amorphous mixed oxide of indium, gallium and zinc in the atomic proportions 1:3:6, In atom (neighbours O at 2.08, 2.21, 2.25, 2.26 and 2.53 Å; nearest metal Zn at 2.81 Å; 1.16 Å from the defect) with the most spin in its sphere at an O vacancy with one H 2.8 Å away (charge 0; as H on metal; the missing O was bonded to 2 In, 1 Ga and 1 Zn; the metals nearest to the vacant site are In at 1.2 Å, Zn at 1.9 Å, Ga at 2.5 Å, In at 3.2 Å and Zn at 3.4 Å)
functional: LAK on r²SCAN geometries
remark: not checked against measurements; a learned potential made the glass; it may ionize in a larger cell; the isotropic part lacks core polarization; this form is never the stable one in HSE06
isotropic ¹¹⁵In hyperfine coupling: 4256 MHz
principal ¹¹⁵In hyperfine value (smallest in size): 4181 MHz
principal ¹¹⁵In hyperfine value (middle in size): 4183 MHz
principal ¹¹⁵In hyperfine value (largest in size): 4404 MHz

amorphous mixed oxide of indium, gallium and zinc in the atomic proportions 1:4:1, In atom (neighbours O at 2.06, 2.11, 2.15, 2.16 and 2.25 Å; nearest metal Zn at 3.07 Å; 4.35 Å from the defect) at an O vacancy with one H 3.7 Å away (charge 0; as H on metal; the missing O was bonded to 3 Ga; the metals nearest to the vacant site are Ga at 1.5 Å, Zn at 2.1 Å, Ga at 2.6 Å, Ga at 3.1 Å and In at 4.0 Å)
functional: LAK on r²SCAN geometries
remark: not checked against measurements; a learned potential made the glass; the isotropic part lacks core polarization; this form is never the stable one in HSE06
isotropic ¹¹⁵In hyperfine coupling: 48.4 MHz
principal ¹¹⁵In hyperfine value (smallest in size): 45.8 MHz
principal ¹¹⁵In hyperfine value (middle in size): 46.5 MHz
principal ¹¹⁵In hyperfine value (largest in size): 52.7 MHz

amorphous indium-zinc oxide (2:1 In:Zn), In atom (neighbours O at 2.00, 2.13, 2.15, 2.17 and 2.17 Å; nearest metal Zn at 2.98 Å; 4.38 Å from the defect) at an O vacancy holding one H (charge 0; as H on metal; the missing O was bonded to 3 In; nearest metals In at 2.1 Å, In at 2.2 Å, In at 2.8 Å, In at 2.9 Å and In at 3.5 Å)
functional: r²SCAN
remark: not checked against measurements; a learned potential made the glass; the structure isn't a minimum in HSE06; this method's Ga and In couplings were 30 to 70% too small in two measured radicals; the isotropic part lacks core polarization; this form is never the stable one in HSE06
isotropic ¹¹⁵In hyperfine coupling: -34.8 MHz
principal ¹¹⁵In hyperfine value (smallest in size): -33.5 MHz
principal ¹¹⁵In hyperfine value (middle in size): -34.8 MHz
principal ¹¹⁵In hyperfine value (largest in size): -36.2 MHz